DFT results

2H-MoSe2 in P63/mmc, I on Se's site / DD-RSH-CAM / shortest I–Mo separation, defect charge 0 2.72 Å / off-centre displacement of the I atom at charge 0 0.26 Å / shortest I–Mo separation, defect charge -1 2.82 Å / off-centre displacement of the I atom at charge -1 0.31 Å
2H-MoTe2, I incorporated on the Te sublattice / hybrid DFT (HSE06) / shortest I–Mo separation, defect charge 0 2.73 Å / off-centre displacement of the I atom at charge 0 0.05 Å / shortest I–Mo separation, defect charge -1 2.77 Å / off-centre displacement of the I atom at charge -1 0.06 Å